one NH3 molecule on free-standing monolayer h-BN with a triangular nine-atom hole (six B and three N) whose 9 rim atoms each carry one H, in its physisorption well by r²SCAN+rVV10 -> shortest distance from the molecule's H to the sheet's H 2.36 Å, longest N-H bond length in the molecule 1.020 Å, largest shift in position of a sheet atom 0.23 Å, total spin magnetic moment 0.00 Bohr magnetons
α-Al2O3, As-for-Al substitution (AsAl), charge -2, As relaxed off the site, no free-carrier scattering, 1e20 defects/cm³, averaged over directions by PBEsol (partly with r²SCAN force constants) + T-matrix and Boltzmann transport (remark: the same calculation in r2SCAN missed its lab check on dopants that give free carriers; the defect's scattering is probably a little low) -> lattice thermal conductivity κ_L at 300 K for a boundary mean free path of 20 nm 9.27 W m⁻¹ K⁻¹, lattice thermal conductivity κ_L at 300 K for a boundary mean free path of 100 nm 13.7 W m⁻¹ K⁻¹, lattice thermal conductivity κ_L at 300 K for a boundary mean free path of 1000 nm 19.4 W m⁻¹ K⁻¹
short-circuited Al(111)/wurtzite Al0.67Sc0.33N(0001)/Al(111) capacitor, 8 cation planes thick, ordered alloy with zigzag chains of the rarer cation, fcc Al strained to fit the film, abrupt single-domain model, with 1/3 N removed and 1/3 O added for each outermost cation at its top interface, polarized toward the top interface, at the interface that the polarization points toward by r²SCAN+rVV10 (remark: not checked against measurements; an electrode reconstructed) -> maximum vertical offset Δz of the film's O from its outermost cations (positive toward the electrode) -0.67 Å
bare Ru(0001), C atom (in C2H6ClSi; bonded to 3 H and Si) of reacted SiMe2Cl2 (split into C2H6ClSi (on Ru) and Cl (on Ru)), coverage 0.99 per nm² by r²SCAN ΔSCF on r²SCAN+rVV10 geometries (remark: not checked against measurements; other products may be lower) -> core-level C 1s binding-energy shift (relative to C bonded to 3 H and Si in gaseous SiMe2Cl2, after adding the adsorbate-free surface's work function) -1.70 eV, initial-state part of the C 1s shift (relative to C bonded to 3 H and Si in gaseous SiMe2Cl2, after adding the adsorbate-free surface's work function) 0.37 eV, final-state (screening) part of the C 1s shift (relative to C bonded to 3 H and Si in gaseous SiMe2Cl2, after adding the adsorbate-free surface's work function) -2.07 eV
Ir(111) (clean surface), surface Ir atom (bonded to 9 Ir, and to Co of the adsorbate; level with the adsorbate-free surface's top heavy atom) beside the adsorbed product of the step CoCp(CO)2 → Co(C5H5)(CO)* + CO*, coverage 0.98 per nm² by RPBE ΔSCF on r²SCAN+rVV10 geometries (remark: its lab check passed, but had no case like this; the product may have lower forms) -> Fermi-referenced Ir 4f7/2 XPS binding energy calibrated to a single measured peak 60.54 eV, Ir 4f7/2 CLS relative to the substrate component -0.27 eV
monoclinic HfO2, H-N pair (H_i–N_i), net spin 1 μB at charge +1 and 0 μB at charge 0, in a metastable form at charge 0 by r2SCAN (remark: one charge is never the lowest (negative U); such values missed their lab check) -> Franck–Condon relaxation energy in charge state +1 after a vertical transition from charge state 0 1.23 eV, Huang–Rhys factor in charge state +1, starting from the geometry of charge state 0 32, energy of the effective phonon mode at charge +1, 1D configuration coordinate for the +1/0 transition 33 meV, Franck–Condon relaxation energy in charge state 0 after a vertical transition from charge state +1 1.41 eV, Huang–Rhys factor in charge state 0, starting from the geometry of charge state +1 36, energy of the effective phonon mode at charge 0, 1D configuration coordinate for the +1/0 transition 35 meV
α-GeSe (space group Pnma, #62), Ti-for-Ge substitution (TiGe) by G₀W₀@r²SCAN + r²SCAN+rVV10 relaxation energies (remark: less sure for a partly filled d or f shell; a charge may not be stable; not converged with the cell's size; not checked against measurements) -> (2+/+) thermodynamic transition level above the valence band edge 0.30 eV
decomposition of surface-bound COH to CO* and H* on Ru/Si-terminated CsCl-type RuSi (110) by harmonic transition-state theory on optB88-vdW//rev-vdW-DF2 (remark: the same calculation in rev-vdW-DF2 missed its lab check on barriers) -> log10 of the forward rate coefficient in s⁻¹ at 200 °C 6.8, log10 of the forward rate coefficient in s⁻¹ at 300 °C 7.9, log10 of the forward rate coefficient in s⁻¹ at 400 °C 8.7, log₁₀(k_−1/s⁻¹), reverse step, per site with θ = 1 for each reacting adsorbate, T = 300 °C -5.4
InP, Mg_i diffusion, path: the lowest for long-range travel, charge +2 by r2SCAN -> E_mig 1.01 eV
interstitial N atom beneath the C54-TiSi2(111) surface with Si termination, axes a < b < c, 1.5 N atoms/nm², most stable site up to 2.15 Å deep by rev-vdW-DF2 (remark: the clean surface is partly reconstructed) -> largest shift in a host atom's position 0.86 Å, host-lattice distortion energy E_dist 1.17 eV
(Gd,Ta)-codoped HfO2 in the non-polar Pbcn phase, with Gd on 6.25% and Ta on 6.25% of cation sites, stress-free, one quasi-random Hf28Gd2Ta2O64 cell by r2SCAN (remark: not checked against measurements) -> shortest axis of the pseudocubic unit cell 4.931 Å, intermediate pseudocubic lattice parameter 5.230 Å, long-axis lattice parameter of the pseudocubic cell 5.747 Å
a-In–Ga–Zn–O with cation ratio In:Ga:Zn = 4:1:1, In atom (with a share of the trapped electrons; neighbours O at 2.18, 2.19, 2.23 and 2.56 Å; nearest metal In at 2.95 Å; 1.73 Å from the defect) at an O vacancy holding one H (charge -1; as H on metal; the missing O was bonded to 2 In and 1 Ga; nearest metals In at 1.7 Å, In at 1.8 Å, In at 2.1 Å, In at 3.0 Å and In at 3.6 Å) by LAK ΔSCF on r²SCAN geometries (remark: not checked against measurements; a learned potential made the glass; it may ionize in a larger cell; metals trap two of the electrons, and in HSE06 such forms are almost never as stable as charge +1; without the cell's charged background, about 0.2 eV higher per unit of positive charge) -> ΔE_B(In 3d) with respect to the pristine-film In average -0.26 eV
ScAu (space group Pm-3m), r2SCAN structure by PBEsol + Boltzmann transport with a constant mean free path (remark: not checked against measurements; the lattice has imaginary phonons at 295 K in one or more functionals) -> orbital magnetoresistance with the field perpendicular to the current (three-axis average, field × mean free path = 100 T nm) 0.77 %, orbital magnetoresistance with the field perpendicular to the current (three-axis average, field × mean free path = 1000 T nm) 21 %, longitudinal orbital MR ratio [ρ(B) − ρ(0)]/ρ(0) at Bℓ = 100 T nm, three-axis mean 0.19 %, longitudinal orbital MR ratio [ρ(B) − ρ(0)]/ρ(0) at Bℓ = 1000 T nm, three-axis mean 4.6 %
a-Ga-Zn-O (cation ratio Ga:Zn = 1:2), O atom (bonded to 1 Ga and 3 Zn; 3.10 Å from the defect) at an O vacancy holding one H (charge +1; as H on metal; the missing O was bonded to 2 Ga and 1 Zn; nearest metals Ga at 1.7 Å, Zn at 2.9 Å, Ga at 3.0 Å, Zn at 3.4 Å and Zn at 3.4 Å) by HSE06 on r²SCAN geometries (remark: such values missed their lab check; a learned potential made the glass) -> C_Q(¹⁷O) 2.71 MHz
gas-phase dissociative electron attachment e⁻ + InCl2(dmae) → InCl(dmae) + Cl⁻, dmae: 2-dimethylaminoethoxo by B2GP-PLYP-D3(BJ)//ωB97X-D3(BJ) (remark: not checked against measurements) -> E_th (thermochemical, 0 K) 0.52 eV
gaseous Ge(NH2)3, name: triamidogermanium by binary-encounter-Bethe (BEB) theory on Hartree-Fock orbitals with an ωB97M-V threshold (remark: not checked against measurements) -> total electron ionization (EI) cross-section maximum 11.0 Å², position of the maximum in the electron ionisation cross-section 74 eV
melt-quenched amorphous InGaZnO4 (quench rate 3 K/ps), Ga atom (bonded to 4 O at 1.79 to 1.87 Å), defect-free, quenched sample 5 by LAK on r²SCAN geometries (remark: such values missed their lab check; a learned potential made the glass) -> C_Q(⁷¹Ga) 21.5 MHz
BaOs4Sb12 (space group Im-3, #204), r2SCAN structure by r²SCAN + Boltzmann transport with a constant relaxation time (remark: this method missed its lab check on Hall coefficients for a constant mean free path) -> low-field ordinary Hall constant at 295 K (positive if hole-like) 5.34 ×10⁻¹⁰ m³/C
β-Ga2O3 (space group C2/m) doped with 1.6×10²¹ cm⁻³ Zr (4.17% substitution on the Ga sublattice), periodic array of neutral dopants, site beside 6 O, at the undoped r2SCAN lattice, site symmetry m, no spin-orbit coupling by r2SCAN (remark: not checked against measurements) -> M_rms·V_cell for dopant scattering of electrons (q = 0.67 Å⁻¹, states 1.21 eV from E_c) 7 eV Å³
free-standing α-Ga2O3(0001) slab (corundum, R-3c) with 6 cation layers, indexed on a 5.0 × 5.0 × 13.4 Å cell, with 1 HF taken up on each face per 22 Å² cell by r²SCAN+rVV10 (remark: not checked against measurements; sensitive to the arrangement of H; the k-mesh can miss a band edge) -> VBM depth below the mean vacuum level of the two faces 9.62 eV, electron affinity averaged over both surfaces 5.93 eV, calculated band gap (counting any surface states) 3.69 eV
CH3I(a) → CH3(a) + I(a) on the Al-terminated (110) face of Al3Ta by rev-vdW-DF2 (remark: this method missed its lab check) -> energy barrier for the surface reaction from the adsorbed initial state 0.53 eV, apparent activation energy relative to the gas-phase reactant 0.05 eV
TaPt2 (space group Cmcm, #63), r2SCAN structure, axes c < b < a by LAK -> average Fermi velocity 6.30 ×10⁵ m/s
a-Ga-Zn-O (cation ratio Ga:Zn = 5:1), Ga atom (bonded to 4 O; 3.94 Å from the defect) at an O vacancy holding one H (charge -1; as H on metal; the missing O was bonded to 3 Ga; nearest metals Ga at 1.5 Å, Ga at 1.7 Å, Ga at 1.9 Å, Ga at 3.3 Å and Ga at 3.5 Å) by LAK on r²SCAN geometries (remark: such values missed their lab check; a learned potential made the glass; metals trap two of the electrons, and in HSE06 such forms are almost never as stable as charge +1) -> C_Q(⁷¹Ga) -17.3 MHz
Rh(111)/bcc Ta(110) CSL heterointerface containing O, one solute atom per 0.75 nm², matched at 6:5 surface cells, rotated by 19.5°, Ta strained by -0.4% and -2.4% by PBEsol (remark: the same calculation in r2SCAN missed its lab check; an idealized interface, with no sites tried inside the Ta; the conductor would break within itself first) -> Rice-Wang embrittlement energy per solute atom, signed negative for embrittlers and positive for cohesion enhancers, solute ending up on the Rh fracture surface 1.16 eV